Calculated properties

rVV10 gives inverse Heusler CoFe2Si (F-43m, #216) a spin contribution to the Fe magnetic moment of 2.60 μ_B and a spin contribution to the Co magnetic moment of 1.08 μ_B.